{"formula": "amorphous Al13.6La13.6Si10.6O62.1", "xc": "DFT-HSE06", "remark": "a learned potential made the glass", "theoretical band gap including tail states [eV]": 5.36}
{"formula": "amorphous Si59Y29Ta12 oxide", "xc": "DFT-HSE06", "remark": "a learned potential made the glass", "theoretical band gap including tail states [eV]": 5.28}
{"formula": "amorphous Si17.4Al10.8Sr10.4O61.4", "xc": "DFT-HSE06", "remark": "a learned potential made the glass", "theoretical band gap including tail states [eV]": 5.54}
{"formula": "amorphous Si70Ta30 oxide", "xc": "DFT-HSE06", "remark": "a learned potential made the glass", "theoretical band gap including tail states [eV]": 5.30}
{"formula": "amorphous Si–Ta–Al–O–N (21.3 at.% Si, 11.9 at.% Ta, 1.8 at.% Al, 44.8 at.% O and 20.2 at.% N)", "xc": "DFT-r2SCAN", "remark": "a learned potential made the glass", "theoretical band gap including tail states [eV]": 2.51}
{"formula": "amorphous Mg28.3Al8.8Si7.1O55.8", "xc": "DFT-HSE06", "remark": "a learned potential made the glass", "theoretical band gap including tail states [eV]": 4.87}
{"formula": "amorphous La16.8Si16.8Ta2.1O64.2", "xc": "DFT-r2SCAN", "remark": "a learned potential made the glass", "theoretical band gap including tail states [eV]": 4.35}
{"formula": "amorphous Al16.1La14.2Si8.1O61.6", "xc": "DFT-HSE06", "remark": "a learned potential made the glass", "theoretical band gap including tail states [eV]": 5.48}